According to r²SCAN with HSE06 band edges, a Cu interstitial (Cuᵢ) in moganite (O₂Si) (at the allowed chemical potentials that minimize its formation energy) (remark: further charges may be stable) has an energy of formation for net charge +2 with the electron chemical potential at the VBM of -3.03 eV, an energy of formation for net charge +1 with the electron chemical potential at the VBM of -1.56 eV, an energy of formation for net charge 0 with the electron chemical potential at the VBM of 4.69 eV and an energy of formation for net charge -1 with the electron chemical potential at the VBM of 10.85 eV.